Calculated properties

Within DFT-PBE, NiPdPt2 [No. 47] is found to have a density of 15.93 g/cm³, a mean distance to the nearest neighbour of 2.686 Å, a lattice constant a of 2.748 Å, a lattice constant b of 3.808 Å, a lattice constant c of 5.534 Å and a mean distance from the Pd site to its 12 nearest neighbours of 2.756 Å.
Within DFT-PBE, AgNO3 [No. 167] (remark: doubtful: it includes the strain energy of another functional's geometry) is found to have an energy of formation of 1.37 eV/atom. When AgNO3 (Pbca) is measured, the formation enthalpy is -124.39 kJ/mol (298.15 K).
O3Y2 [No. 167] (at the lattice parameters of In2O3) was studied in DFT-HSE06, where its calculated smallest direct gap equals 6.759 eV. In the lab, unstrained O3Y2 (Ia-3) shows a band gap of 5.7 eV.
zinc-blende CdSe [F-43m] was studied in PET-OMat-S (machine-learned potential), where its shear modulus (Hill average) equals 15.58 GPa, its Young's modulus (Hill average) equals 41.87 GPa, its elastic constant C11 equals 56.81 GPa, its elastic constant C12 equals 38.42 GPa, its elastic constant C44 equals 22.18 GPa and its Poisson's ratio (Hill average) equals 0.343. Measurements on CdSe (F-43m) find a Young's modulus of 53 GPa (film, on GaSb (211)B substrate, nanoindentation). Measurements on CdSe (P63mc) find a shear modulus of 15.3 GPa and a Poisson's ratio of 0.37.
Cl6Cs2PbSn [No. 123] was studied in DFT-PBEsol, where its mean electron mass equals 0.24 m_e.
Cd3PbTe4 [No. 38] was studied in PBEsol+D3(BJ) (remark: doubtful: it includes the strain energy of another functional's geometry), where its energy of formation equals -0.14 eV/atom.
Within DFT-r2SCAN, HfO4Sn [No. 88] (remark: doubtful) is found to have a hole mass (harmonic mean over directions) of 1.446 m_e.
Ba3CrFO4 [No. 140] was studied in PBE+U, where its largest spin moment on one atom equals 2.840 μB.